Within r2SCAN+rVV10, a 7-layer stack of BN in Ab Bc Ca Ab Bc Ca Ab stacking (stacking notation starts at the bottom, capitals mark anions) (remark: not checked against measurements) is found to have a proportion of the conduction-band-edge state localised in layer 4 from the bottom of 10 %, a proportion of the conduction-band-edge state localised in layer 5 from the bottom of 24 %, a proportion of the conduction-band-edge state localised in layer 6 from the bottom of 37 % and a proportion of the conduction-band-edge state localised in layer 7 from the bottom of 26 %. Within rev-vdW-DF2 with spin-orbit coupling, AbA/BcB/CaC/AbA/BcB/CaC/AbA-stacked 7-layer WS2 (stacking notation starts at the bottom, capitals mark anions) (remark: not checked against measurements) is found to have a proportion of the conduction-band-edge state localised in layer 4 from the bottom of 7 %, a proportion of the conduction-band-edge state localised in layer 5 from the bottom of 2 %, a proportion of the conduction-band-edge state localised in layer 6 from the bottom of 0.00 % and a proportion of the conduction-band-edge state localised in layer 7 from the bottom of 0.00 %.